DFT results

formula, space group, case, method, remark, result
"(0001)-oriented α-Al2O3 with a hydroxylated surface, 15.3 bridge-bonded OH per nm²", -, "reaction O-H* + O-AlMeCl* → (O)2AlCl* + CH4 (later ligand exchange; following O-H* + AlMe2Cl → O-AlMeCl* + CH4; the grafted Al is bonded to one O and two OH of the surface), in-plane supercell area 1.37 nm²", RPBE//r²SCAN+rVV10, not checked against measurements, "energy of reaction to the separated products -1.70 eV; ΔE_rxn (adsorbed products, before desorption) -1.64 eV; product desorption energy -0.07 eV"
bare Ru(0001), -, "reaction Ru(tmm)(CO)3 → Ru(tmm)(CO)2* + CO* (Ru(tmm)(CO)3 = tricarbonyl(trimethylenemethane)ruthenium) at a full inhibitor layer of ethanethiol (bound by EtSH → C2H5S* + ½ H2; 6.3 per nm²), less one molecule per cell,, 1.57 nm² cell", r²SCAN+rVV10, "the inhibitors move aside, over an unknown barrier", shorter of the two Ru-C distances involved in the reaction at the transition state 1.87 angstrom; larger reactive Ru-C separation at the transition state 2.56 angstrom; transition-state Ru–Ru distance between the reacting atoms 2.90 angstrom
Al2O3 on (0001) GaN, -, Al atom (bonded to 5 O at 1.76 to 2.20 Å; 3.9 Å into the amorphous Al2O3 from the interface at the N face (000-1) of GaN) in a stack, HSE06 ΔSCF, atoms' shifts narrowly missed their lab check; one small model of the interface; the glass has partly ordered; the frozen core made Al's shifts 12% off in test molecules, "Al 2p core-electron binding energy shift (ΔCEBE), with the a-Al2O3 interior average set to zero 0.28 eV"
parallel bilayer of WSi2N4 on MoSi2N4 in AbBcBbA CaAbAaC stacking, -, "stacking sequence read from the bottom up, capital letters denote anions, lattice-matched by strain", LDA, not checked against measurements, Ev vs. top-surface vacuum level -5.355 eV; conduction band edge Ec relative to the vacuum level on the upper side -3.964 eV
"wurtzite AlN with Sc on 16.7% of the cation sites, with the dopants filling whole columns along c", -, "stress-free, Al40Sc8N48 cell, single domain", LDA, -, "piezoelectric coefficient e33 2.18 C/m2; piezoelectric coefficient e31 -0.75 C/m2; piezoelectric coefficient e15 -0.32 C/m2; effective piezoelectric stress coefficient e31,f of a clamped film -1.74 C/m2"
aqueous cleavage of the Si-O bond of Si((CH2)3NH2)(OH)2-OSiH3 (a cluster model of a low-k film or a silane's monolayer) by water, -, "model with 3 extra explicit waters, reacting associatively in pure water", ωB97M-V/C-PCM//B3LYP-D4, this method missed its lab check; the change with temperature is unreliable, base-10 logarithm of the per-bond Eyring rate (s⁻¹) in neat water at 80 °C 2.0; base-10 logarithm of the per-bond Eyring rate (s⁻¹) in neat water at 160 °C 2.4
gas-phase reaction SnMe3(iPr) → SnHMe3 + propene, -, -, ωB97M-V//PBE0-D3(BJ), not checked against measurements, single-step barrier height in enthalpy at 298 K 330.0 kJ/mol; Gibbs free energy of activation at 298 K and 1 bar (one step) 330 kJ/mol; Gibbs free energy of activation at 500 K and 1 bar (one step) 329 kJ/mol; Gibbs free energy of activation at 700 K and 1 bar (one step) 328 kJ/mol
N adatom on free-standing monolayer 2H-MoTe2, -, -, rev-vdW-DF2, the same atoms are lower as another defect; not checked against measurements, formation enthalpy of the neutral defect with respect to N2(g) 3.75 eV
"amorphous Si3N4, surface groups: 4.3 NH2/nm² + 4.3 NH/nm²", -, "reaction N-H* + HfCl4 → N-HfCl3* + HCl at a full inhibitor layer of butylamine (bound by BuNH2 → C4H11N*; 1.7 per nm²), in-plane cell area 1.16 nm²", HSE06-D3(BJ)//r²SCAN+rVV10, not checked against measurements; its edge-sharing tetrahedra may be unusually reactive; one patch of a glass that a learned potential made; the slab has a lower form, E(separated products) − E(separated reactants) -1.43 eV
pristine (0001) facet of Co, -, "ordered monolayer of the carboxylic acid C5H10O2 (R-COOH → RCOO* + ½ H2, R = butyl), grafting density 5.44 molecules/nm², 2 per simulation cell", BEEF-vdW on rev-vdW-DF2 geometries, this kind of calculation missed its lab check; such changes were mostly too negative, work function shift ΔΦ on coating -1.38 eV
"anion dissociation (IrF3Cl⁻ → IrF3⁻ + Cl, gas phase)", -, -, ωB97M-V//ωB97X-D3(BJ), not checked against measurements; a ground state's spin is unsure, energy change on dissociation at 0 K 4.31 eV
aqueous cleavage of the Ge-O bond of Ge(OH)3-OSiH3 (a cluster model of SiGe's oxide) by water (helped by NH3), -, "associative pathway, 3 additional explicit waters, etchant concentration 1 mol/L", PBE0-D3(BJ)/SMD//B3LYP-D4, this method missed its lab check, "G(reactant complex) − G(separated reactants) at 25 °C 16.6 kJ/mol; ΔG_TS1 referenced to the separate reactants (Ge–O bond making and H transfer, T = 25 °C) 28.7 kJ/mol; ΔG of the adduct intermediate with respect to the separate reactants at 25 °C 9.6 kJ/mol; Gibbs energy of the Ge–O cleavage transition state (TS2) at 25 °C measured from the reactants at infinite separation 36.8 kJ/mol; ΔGPC relative to isolated reactants (T = 25 °C) 8.9 kJ/mol"
"InP(100)-(2×2), ending in P dimers with one H each", -, "etch step *In + *PH + HF(g) + H2O(g) → *In-F + *PH-H + H2O(g) (HF splitting its H-F bond over In and PH, with H2O as the proton's relay), 1.39 nm² slab cell", r²SCAN+rVV10, not checked against measurements, forward activation barrier starting from the adsorbed reactant 0.79 eV; TS energy relative to separated reactants -0.30 eV; reverse activation barrier relative to the adsorbed products 0.88 eV
wurtzite GaN, P63mc, "Mn on Ga's site, in its lowest form at each charge", DD-r²SCAN, not checked against measurements, "minimum principal component of the elastic dipole tensor, charge state +1, Fermi level at the valence band maximum (positive for expansion) -4.3 eV; elastic dipole tensor, middle principal component, q = +1, EF at VBM, positive if the defect expands the lattice -0.5 eV; maximum eigenvalue of the elastic dipole tensor Pij for q = +1 and EF = E_VBM (positive = expansive) 4.8 eV"
"alpha-cristobalite SiO2 (101) surface, single silanol coverage 4.9 /nm²", -, "reaction O-H* + HfCp(NMe2)3 → O-Hf(NMe2)3* + CpH (first ligand exchange), in-plane supercell area 1.63 nm²", r²SCAN+rVV10, -, "change in activation energy on including ZPE, with the adsorbed state as the initial state -0.16 eV; zero-point energy correction to the transition-state energy relative to the separated reactants -0.14 eV; ZPE correction to the adsorption energy of the unreacted adsorbed state 0.02 eV"
m-HfO2, -, "N at an interstitial site, dopant-favourable growth limit, μ_N − μ_N(elemental) = -1.03 eV", r²SCAN with HSE06 band edges, a lower state may be missing; not checked against measurements, ΔEf(q = +3) with the Fermi energy at the VBM 0.85 eV; ΔEf(q = +2) with the Fermi energy at the VBM 1.66 eV; ΔEf(q = +1) with the Fermi energy at the VBM 3.46 eV; ΔEf(q = 0) with the Fermi energy at the VBM 5.80 eV; ΔEf(q = -1) with the Fermi energy at the VBM 8.30 eV; ΔEf(q = -2) with the Fermi energy at the VBM 12.55 eV
Si, Fd-3m, "substitutional Ti on the Si site at the (111) intrinsic stacking fault, q = 0", HSE06 on r²SCAN geometries (VASP), not checked against measurements, "ΔE_seg (site adjacent to the fault plane, nearest position, negative = segregation favored) -0.084 eV"
pristine (111) facet of Ag, -, "ordered monolayer of the thiol C6H6S (R-SH → RS* + ½ H2, R = phenyl), grafting density 4.63 molecules/nm², 2 per simulation cell", r²SCAN+rVV10 on rev-vdW-DF2 geometries, this kind of calculation missed its lab check; without the metal adatoms that real thiolates bind; such changes were mostly too negative, work function shift ΔΦ on coating -0.75 eV
"O(ads) on bare TiN(100), atomic adsorption", -, adsorbate loading of 0.86 per nm², r²SCAN+rVV10, this method missed its lab check; a bond of the surface opens, "adsorption energy, defined as E(adsorbate/surface) − E(surface) − E(free adsorbate) -6.15 eV; adsorption energy referenced to half a gas-phase O2 molecule -3.31 eV"
Σ85 (760)[001] symmetric tilt grain boundary in fcc Al, -, -, r²SCAN + Landauer transport, this method missed its lab check, area-specific resistance 0.225 fΩ m²; electron reflection coefficient R (mean) 23.5 %; specific Landauer conductance (per unit area) 1.046 ×10¹⁵ S/m²
gas-phase ion-pair formation e⁻ + NHMe → CH2=NH⁺ + H⁻ + e⁻, -, parent molecule: methylaminyl radical, B2GP-PLYP-D3(BJ)//ωB97X-D3(BJ), not checked against measurements, thermodynamic threshold energy at 0 K 10.61 eV
BBB adspecies on the Al termination of RuAl(100), -, -, optB88-vdW//rev-vdW-DF2, the same calculation in rev-vdW-DF2 missed its lab check, ΔE_form (ref. BH3(g) and H2(g)) -0.86 eV
ordered Hf0.5Zr0.5O2, Pc, "defect pair of a substitutional Si impurity at the Hf site and a substitutional F impurity at the O site, polar orthorhombic phase, Hf and Zr in alternate (001) planes, charge +1, on the O site with 2 Hf at 2.04 to 2.13 Å and 1 Zr at 2.17 Å, atom: Si with 4 O at 1.62 to 1.71 Å and 1 Zr at 2.93 Å, part of the defect", r2SCAN, -, ground-state Bader charge of Si 3.17 e
"Hf0.5Zr0.5O2 + 9.38 at.% Ge (cation basis), orthorhombic Pbca, antipolar", -, "no applied stress, one SQS realization with cell contents Zr15Hf14Ge3O64", LDA, not checked against measurements, calculated bandgap energy (counting any defect levels) 3.28 eV